DFT results

When In1 Mn3 Ti5 in No. 44 is calculated with MACE-MPA-0 (machine-learned potential), the K0 is 111 GPa.
When a (010)-oriented surface of Cu3 Nb2 O8 in No. 2 (d_slab = 4.8 Å) is calculated with r²SCAN (remark: not the ground state), the surface energy is 1.4 J m-2.